First-principles data

crystal & space group & case & lab value & theory & remark & VBM depth below vacuum [eV] \\
\hline
(11-20)-oriented Hg3SeTe2 surface & P3m1, trigonal & 6.8 Å thick layer & - & DFT-PBE & - & 4.92 \\
(11-20)-oriented InAlPSb surface & P3m1, trigonal & 4.3 Å thick layer & - & PBE+D3 & - & 5.10 \\
(110)-oriented cubic InN surface & - & 7.1 Å thick layer & - & DFT-PBEsol & - & 5.32 \\
2H-SnS2 & P-3m1, trigonal & isolated sheet, N = 2 layers & SnS2 (P-3m1): ionisation energy 6.44 eV (single crystal, 300 K, slight surface contamination, possible band bending, XPS) & DFT (LDA) & - & 6.83 \\
(010)-oriented Al2PAs surface & Cm, monoclinic & 7.9 Å thick layer & - & DFT-r2SCAN & - & 5.84 \\
(11-20)-oriented hexagonal GaP surface & - & 9.7 Å thick layer & GaP (F-43m): ionisation energy 5.86 eV & HSE06@PBE & - & 5.91 \\
In2SeS & Cm, monoclinic & isolated sheet, N = 2 layers & - & PBE+D3(BJ) & doubtful & 5.91 \\
(010)-oriented Ta2O5 surface & Cmmm, orthorhombic & 19.5 Å thick layer & - & HSE03 & - & 6.47 \\
Janus SnSSe & - & isolated sheet, thickness 1 layer & - & r²SCAN+rVV10 & doubtful & 6.66 \\
AlN & F-43m & (110) surface, 6.2 Å film & AlN (P63mc): ionisation energy 9.5 eV (air-exposed epitaxial film, unchanged after sputter and anneal, synchrotron ARUPS) & BLYP & - & 5.36 \\
(001)-oriented Al4GeO8 surface & C2/m, monoclinic & 15.1 Å thick layer & - & DFT (LDA) & - & 6.88 \\
γ-GaSe & R3m, rhombohedral & isolated sheet, N = 3 layers & GaSe (phase not stated): ionisation energy 5.4 eV & r²SCAN+D3(BJ) & - & 5.56 \\